Simulation summary

| compound | case | method | remark | result |
|---|---|---|---|---|
| slab model of the monoclinic Hf0.5Zr0.5O2 (001) surface (P21/c, free-standing, 6 cation layers) | Hf and Zr in alternate planes, 2×1 cell, bare | r2SCAN+rVV10 | not checked against measurements; the k-mesh can miss a band edge | electron affinity (E_vac − bulk EC), higher-E_vac face 3.95 eV; depth of the bulk conduction band minimum below vacuum on the lower-vacuum-level side 3.47 eV |
| slab model of the orthorhombic Pca21 HfO2 (110) surface (free-standing, 8 cation layers) | polar axis c, with 1 × (O replaced by 2 Cl) on each face per 36 Å² cell | r2SCAN+rVV10 | not checked against measurements; the k-mesh can miss a band edge | bulk-referenced electron affinity (average of the two surfaces) 3.88 eV |
| slab model of the monoclinic ZrO2 (111) surface (P21/c, free-standing, 4 cation layers) | bare | r2SCAN+rVV10 | not checked against measurements; the k-mesh can miss a band edge | bulk-referenced electron affinity (average of the two surfaces) 3.08 eV |